Compound, Symmetry, System, Functional, Work function φ [eV]
trigonal YGa3Al2, P-3m1, "(11-20) facet, 6.8 Å thick film", vdW-DF-C09, 3.76
tetragonal ordered SrMg0.5Zn0.5Bi2, I-4m2, "(100) facet, 9.1 Å thick film", DFT (PBEsol), 3.71
SrMgGa4, P-6m2, "(11-20) surface, 11.0 Å film", DFT (PBEsol), 3.70
tetragonal MgLa3Y2, P4/mmm, "(101) facet, 10.6 Å thick film", DFT (r2SCAN), 3.04